According to PBEsol on HSE06 geometries, the Al(In)-Zn(In) associate in bixbyite indium oxide (charge 0, spin 1/2, on the In site with 6 O at a mean 2.18 Å and the In site with 6 O at a mean 2.19 Å, about C1 symmetry, nucleus: In with 6 O at 2.13 to 2.35 Å, 2.35 Å from the atom with the most spin) (remark: a lower, rearranged state exists) has a CQ(¹¹⁵In) of 163 MHz and a net spin within the atom's Voronoi cell of -0.004 electrons.